DFT results

tetragonal YPd$_{2}$P$_{2}$ [P4/mmm] by hybrid DFT (HSE06) => density of states within about 0.2 eV of the Fermi energy 0.341 states/eV per atom
MgRhZn [Amm2], +3% biaxial strain in the (100) plane by DFT (r2SCAN) => density of states within about 0.2 eV of the Fermi energy 0.245 states/eV per atom, strain energy 17.33 meV/atom, average in-plane normal stress (+ tensile, − compressive) 5.899 GPa